Simulation summary

YbGeP2 (space group P3m1) by PET-OMat-S (machine-learned potential) (remark: doubtful: the cells may differ in a second way, such as a distortion that only some of them made, so their differences needn't come from the stated change) -> lowest optical phonon at the zone centre (negative if imaginary) 75.85 cm⁻¹
Ni3Cu (space group I4/mmm, No. 139) by PBEsol -> magnetic moment 0.4 μB/atom